Crystal & Space group & System & Functional & Remark & Result \\
\hline
TiB2 & P6/mmm & Zr on Ti's site, rich limits set by the pure elements or spontaneous vacancies, ignoring other compounds & optB86b-vdW on r2SCAN geometries & not checked against measurements; may not be converged with the cell's size & solution energy of Zr under Ti-rich conditions, relative to bulk Zr 0.68 eV; solution energy of Zr under B-rich conditions, relative to bulk Zr -2.61 eV \\
amorphous phase of In-Ga-Zn-O with 1:1:2 cation stoichiometry & - & In atom (with a share of the trapped electrons; neighbours O at 2.14, 2.16, 2.18 and 2.32 Å; nearest metal Ga at 2.58 Å; 4.2 Å from the defect) at interstitial H (charge -1; as a hydroxyl; nearest metals Zn at 2.5 Å, Ga at 2.5 Å, Zn at 2.6 Å, Ga at 2.7 Å and Zn at 2.8 Å) & r2SCAN & such values missed their lab check, which had only other elements; a learned potential made the glass; metals trap two of the electrons, and in HSE06 such forms are almost never as stable as charge +1; includes a lasting rearrangement of the glass & ¹¹⁵In C_Q 243 MHz; quadrupolar asymmetry parameter η_Q 0.68 \\